Ni8As2P in C2/m, #12, -0.8% biaxial strain in the (001) plane by MACE-MPA-0 (machine-learned potential) => average volume per atom 11.6 A^3/atom
Cd2Ge3O8 in C2/m, #12 by OFR2 => average volume per atom 11.4 A^3/atom